Calculations on AgCsF8Pb2 (P2/m) with r2SCAN meta-GGA yield a Fermi-level DOS including spin-orbit effects of 0.16 per eV per atom.
With r2SCAN meta-GGA, we obtain for Sr4Pd5PtP6 (Immm) a Fermi-level DOS including spin-orbit effects of 0.31 per eV per atom.